First-principles data

## VIr3 (Pm-3m)
SG4 results
density of electronic states g(E) within roughly 0.4 eV on either side of the Fermi level: 0.684 states/eV per atom

## Ga$_2$TiHf (P4/mmm), hafnium-site molybdenum (MoHf), 1 of 8 replaced
PBEsol results
density of electronic states g(E) within roughly 0.4 eV on either side of the Fermi level: 0.638 states/eV per atom